Simulation summary

amorphous InGaZnO4 of low density (5.53 g/cm³), O atom (bonded to 1 In, 1 Ga and 1 Zn; 3.97 Å from the defect) at an O vacancy holding two H (charge 0; as two H on metals; the missing O was bonded to 2 In and 1 Zn; nearest metals In at 2.0 Å, Zn at 2.1 Å, In at 2.1 Å, Zn at 3.6 Å and Zn at 3.6 Å) by r2SCAN meta-GGA (remark: such values missed their lab check; a learned potential made the glass) -> quadrupole coupling C_Q of ¹⁷O 5.41 MHz, field-gradient asymmetry η 0.59
amorphous indium gallium zinc oxide with an atomic ratio of In:Ga:Zn = 2:2:1, O atom (bonded to 1 In and 2 Ga at 1.82 to 2.23 Å), defect-free, quenched sample 3 by HSE06 on r2SCAN geometries (remark: such values missed their lab check; a learned potential made the glass) -> quadrupole coupling C_Q of ¹⁷O 5.15 MHz